First-principles data

When Ga3AlPAs3 (space group Amm2) (+1.6% uniaxial strain along [010], other dimensions held) is calculated with GGA-PBE, the mean nearest-neighbour (NN) spacing is 2.451 angstrom, the shortest Al–neighbor distance in the first coordination shell is 2.464 angstrom and the first-shell Al bond distance (max.) is 2.474 angstrom.

When a 2D sheet of ScSb$_3$Se$_2$Te$_4$ (uniaxially strained in-plane by +4.8%, normal to a shortest lattice vector, remaining dimensions unchanged) is calculated with GGA-PBE, the mean nearest-neighbour (NN) spacing is 2.831 angstrom, the vertical height h between the lowest and highest atoms is 6.908 angstrom, the shortest Te–neighbor distance in the first coordination shell is 2.866 angstrom and the first-shell Te bond distance (max.) is 3.276 angstrom.

When TiW$_6$ (space group Fmmm, No. 69) (+2.4% biaxial strain in (001), no Poisson relaxation) is calculated with GGA-PBEsol, the mean nearest-neighbour (NN) spacing is 2.741 angstrom, the shortest W–neighbor distance in the first coordination shell is 2.731 angstrom and the first-shell W bond distance (max.) is 2.801 angstrom.

When Cd$_2$SeTe (space group R3m, No. 160) (lattice fixed to that of Hg$_2$SeTe) is calculated with GGA-PBE, the mean nearest-neighbour (NN) spacing is 2.754 angstrom and the average distance from the Cd site to its 4 nearest neighbors is 2.803 angstrom.

We ran GGA-PBE on RhAgCd$_2$ (space group Fm$\bar{3}$m, No. 225) (lattice fixed to that of AuAgCd$_2$) and found that its mean nearest-neighbour (NN) spacing is 2.934 angstrom and its average distance from the Rh site to its 8 nearest neighbors is 2.934 angstrom.

When a 2D sheet of WTe$_2$ (uniaxially strained in-plane by +1.6%, normal to a shortest lattice vector) is calculated with GGA-PBEsol, the mean nearest-neighbour (NN) spacing is 2.709 angstrom, the vertical height h between the lowest and highest atoms is 3.602 angstrom, the shortest W–neighbor distance in the first coordination shell is 2.709 angstrom, the first-shell W bond distance (max.) is 2.719 angstrom and the in-plane lateral strain is -0.222 %.

We ran DFT-LDA on Mg$_2$AuAg (space group Fm$\bar{3}$m, No. 225) (+3% biaxial strain in (111), no Poisson relaxation) and found that its mean nearest-neighbour (NN) spacing is 2.787 angstrom, its shortest Mg–neighbor distance in the first coordination shell is 2.787 angstrom and its first-shell Mg bond distance (max.) is 2.863 angstrom.

When In$_4$PSb$_3$ (space group P3m1, No. 156) (+1.6% biaxial strain in (0001), no Poisson relaxation) is calculated with GGA-PBEsol, the mean nearest-neighbour (NN) spacing is 2.743 angstrom, the shortest P–neighbor distance in the first coordination shell is 2.576 angstrom and the first-shell P bond distance (max.) is 2.718 angstrom.

We ran GGA-PBE on a 2D sheet of GeSb$_2$SeTe$_3$ (+1% uniaxial strain along the shortest lattice vector) and found that its mean nearest-neighbour (NN) spacing is 2.932 angstrom, its vertical height h between the lowest and highest atoms is 11.02 angstrom, its shortest Se–neighbor distance in the first coordination shell is 2.675 angstrom, its first-shell Se bond distance (max.) is 2.700 angstrom and its in-plane lateral strain is -0.237 %.

We ran GGA-PBEsol on W$_3$Mn (space group Pm$\bar{3}$n, No. 223) (lattice fixed to that of W$_3$Re) and found that its mean nearest-neighbour (NN) spacing is 2.570 angstrom and its average distance from the Mn site to its 12 nearest neighbors is 2.791 angstrom.

When Nb$_3$Mo$_3$C$_4$ (space group P4mm, No. 99) (+1.6% biaxial strain in (001), no Poisson relaxation) is calculated with r2SCAN meta-GGA, the mean nearest-neighbour (NN) spacing is 2.103 angstrom, the shortest Nb–neighbor distance in the first coordination shell is 2.115 angstrom and the first-shell Nb bond distance (max.) is 2.251 angstrom.

When a 2D sheet of CuF$_2$ is calculated with GGA-PBE, the mean nearest-neighbour (NN) spacing is 1.930 angstrom, the vertical height h between the lowest and highest atoms is 1.876 angstrom, the lattice parameter b is 5.295 angstrom and the average distance from the Cu site to its 4 nearest neighbors is 1.932 angstrom.

When PdCuSnBi (space group P3m1, No. 156) (lattice fixed to that of AuCuSnBi) is calculated with r2SCAN meta-GGA, the mean nearest-neighbour (NN) spacing is 2.722 angstrom and the average distance from the Pd site to its 8 nearest neighbors is 2.806 angstrom.

When MgCd$_4$ZnTe$_6$ (space group Cm, No. 8) (+1% biaxial strain in (001), no Poisson relaxation) is calculated with r2SCAN meta-GGA, the mean nearest-neighbour (NN) spacing is 2.786 angstrom, the shortest Zn–neighbor distance in the first coordination shell is 2.676 angstrom and the first-shell Zn bond distance (max.) is 2.731 angstrom.

When Mn$_3$PtO (space group P$\bar{4}$m2, No. 115) (lattice fixed to that of Mn$_3$PtN) is calculated with r2SCAN meta-GGA, the mean nearest-neighbour (NN) spacing is 2.136 angstrom and the average distance from the O site to its 6 nearest neighbors is 1.987 angstrom.

We ran GGA-PBE on LiH$_2$OCl (space group Cmcm, No. 63) (+1.5% biaxial strain in (100), no Poisson relaxation) and found that its mean nearest-neighbour (NN) spacing is 1.453 angstrom, its shortest Li–neighbor distance in the first coordination shell is 2.047 angstrom and its first-shell Li bond distance (max.) is 2.087 angstrom.

When a 2D sheet of HfSTe (strained -0.5% along both in-plane axes) is calculated with GGA-PBEsol, the mean nearest-neighbour (NN) spacing is 2.634 angstrom, the vertical height h between the lowest and highest atoms is 3.228 angstrom, the shortest S–neighbor distance in the first coordination shell is 2.516 angstrom and the first-shell S bond distance (max.) is 2.516 angstrom.

We ran r2SCAN meta-GGA on MgCd$_2$ZnTe$_4$ (space group Cm, No. 8) (+1.5% shear, axes [100] and [010]) and found that its mean nearest-neighbour (NN) spacing is 2.736 angstrom, its shortest Zn–neighbor distance in the first coordination shell is 2.655 angstrom and its first-shell Zn bond distance (max.) is 2.708 angstrom.

We ran GGA-PBE on NdFeSi (space group P4/nmm) (-4.5% biaxial strain in the (001) plane, other dimensions held) (remark: doubtful) and found that its mean nearest-neighbour (NN) spacing is 2.500 angstrom, its shortest Nd–neighbor distance in the first coordination shell is 2.932 angstrom and its first-shell Nd bond distance (max.) is 3.427 angstrom.

We ran GGA-PBEsol on Ce$_4$Se$_3$O$_4$ (space group Amm2, No. 38) (lattice fixed to that of La$_4$Se$_3$O$_4$) and found that its mean nearest-neighbour (NN) spacing is 2.468 angstrom and its average distance from the Ce site to its 4 nearest neighbors is 2.375 angstrom.

When Ge$_2$C$_3$ (space group R3m, No. 160) (-2.25% biaxial strain in (0001), no Poisson relaxation) is calculated with r2SCAN+rVV10, the mean nearest-neighbour (NN) spacing is 1.762 angstrom, the shortest Ge–neighbor distance in the first coordination shell is 1.842 angstrom and the first-shell Ge bond distance (max.) is 2.500 angstrom.

We ran GGA-PBEsol on KSr$_2$AsI$_2$ (space group P$\bar{6}$m2, No. 187) (lattice fixed to that of RbSr$_2$AsI$_2$) and found that its mean nearest-neighbour (NN) spacing is 3.315 angstrom and its average distance from the K site to its 6 nearest neighbors is 3.512 angstrom.

We ran GGA-PBE on a sheet of MoSe2 (+0.5% biaxial strain in its plane) and found that its mean nearest-neighbour (NN) spacing is 2.544 angstrom, its vertical height h between the lowest and highest atoms is 3.327 angstrom, its shortest Se–neighbor distance in the first coordination shell is 2.544 angstrom and its first-shell Se bond distance (max.) is 2.544 angstrom.

We ran GGA-PBE on SrWO$_4$ (space group I4$_1$/amd, No. 141) (lattice fixed to that of CaWO$_4$) and found that its mean nearest-neighbour (NN) spacing is 1.880 angstrom and its average distance from the Sr site to its 8 nearest neighbors is 2.528 angstrom.

When Hf3Zr3N4O6 (space group Cm) (+3% uniaxial strain along [010], other dimensions held) is calculated with r2SCAN meta-GGA, the mean nearest-neighbour (NN) spacing is 2.094 angstrom, the shortest Hf–neighbor distance in the first coordination shell is 1.989 angstrom and the first-shell Hf bond distance (max.) is 2.292 angstrom.

When GeSi$_6$ (space group R3m, No. 160) (+3% shear, axes [11$\bar{2}$0] and [1$\bar{1}$00]) is calculated with GGA-PBE, the mean nearest-neighbour (NN) spacing is 2.368 angstrom, the shortest Ge–neighbor distance in the first coordination shell is 2.383 angstrom and the first-shell Ge bond distance (max.) is 2.425 angstrom.

When Ta$_3$NbO$_{10}$ (space group Pm, No. 6) (-3.6% biaxial strain in (001), no Poisson relaxation) is calculated with GGA-PBEsol, the mean nearest-neighbour (NN) spacing is 1.891 angstrom, the shortest O–neighbor distance in the first coordination shell is 1.812 angstrom and the first-shell O bond distance (max.) is 2.188 angstrom.

We ran GGA-PBEsol on Mg$_3$Hg$_3$Zn$_2$Se$_8$ (space group Cmm2, No. 35) (lattice fixed to that of Cd$_3$Hg$_3$Zn$_2$Se$_8$) and found that its mean nearest-neighbour (NN) spacing is 2.536 angstrom and its average distance from the Mg site to its 4 nearest neighbors is 2.596 angstrom.

We ran GGA-PBEsol on a 2D sheet of In$_2$PBr (strained +2.4% along both in-plane axes) and found that its mean nearest-neighbour (NN) spacing is 2.660 angstrom, its vertical height h between the lowest and highest atoms is 9.274 angstrom, its shortest P–neighbor distance in the first coordination shell is 2.566 angstrom and its first-shell P bond distance (max.) is 2.880 angstrom.

When NaYIr$_5$Cu$_5$ (space group Cmm2, No. 35) (lattice fixed to that of NaYIr$_5$Au$_5$) is calculated with GGA-PBEsol, the mean nearest-neighbour (NN) spacing is 2.662 angstrom and the average first-shell bond length around the Cu site is 2.837 angstrom.

When a sheet of HfMoS4 (+1.5% biaxial strain in its plane) is calculated with GGA-PBEsol, the mean nearest-neighbour (NN) spacing is 2.444 angstrom, the vertical height h between the lowest and highest atoms is 3.119 angstrom, the shortest Hf–neighbor distance in the first coordination shell is 2.507 angstrom and the first-shell Hf bond distance (max.) is 2.580 angstrom.

We ran GGA-PBE on In3GaN4 (space group Cm) (+2.4% biaxial strain in the (001) plane, other dimensions held) and found that its mean nearest-neighbour (NN) spacing is 2.106 angstrom, its shortest In–neighbor distance in the first coordination shell is 2.158 angstrom and its first-shell In bond distance (max.) is 2.254 angstrom.